{"compound": "Tl2CuMnCl6", "space_group": "Cmcm", "method": "r2SCAN+U", "energy of formation [eV/atom]": -1.18}
{"compound": "MgIrGa2", "space_group": "#136", "method": "PBE", "energy of formation [eV/atom]": -0.43}
{"compound": "NbVCl6", "space_group": "#146", "method": "r2SCAN+U+rVV10", "energy of formation [eV/atom]": -1.53}
{"compound": "Cs3Li2Tl3Br12", "space_group": "#115", "method": "r2SCAN+rVV10", "energy of formation [eV/atom]": -1.32}
{"compound": "TlTaSe3", "space_group": "#186", "method": "HSE06", "energy of formation [eV/atom]": -0.70}
{"compound": "Ba3PbS", "space_group": "R-3c", "method": "PBE", "energy of formation [eV/atom]": -1.13}
{"compound": "TlFe2Se2", "space_group": "#12", "method": "r2SCAN", "energy of formation [eV/atom]": -0.35}
{"compound": "LaBC5", "space_group": "#63", "method": "r2SCAN", "energy of formation [eV/atom]": -0.26}
{"compound": "SnGe2As3", "space_group": "C2/m", "method": "optB86b-vdW", "energy of formation [eV/atom]": -0.03}
{"compound": "KAl(SO4)2", "space_group": "#147", "method": "r2SCAN+rVV10", "energy of formation [eV/atom]": -2.11}
{"compound": "TiH2(BH4)", "space_group": "#50", "method": "r2SCAN+D4", "energy of formation [eV/atom]": -0.16}
{"compound": "Sr2VH2O2", "space_group": "#139", "method": "r2SCAN", "energy of formation [eV/atom]": -1.74}
{"compound": "ScBe2", "space_group": "#227", "method": "PBE", "energy of formation [eV/atom]": -0.07}
{"compound": "K2AgAsSe4", "space_group": "I-42m", "method": "r2SCAN+rVV10", "energy of formation [eV/atom]": -0.68}
{"compound": "ZrWCo4Ga2", "space_group": "I41/amd", "method": "r2SCAN", "energy of formation [eV/atom]": -0.28}
{"compound": "SrBeP4O12", "space_group": "#5", "method": "HSE06", "energy of formation [eV/atom]": -2.48}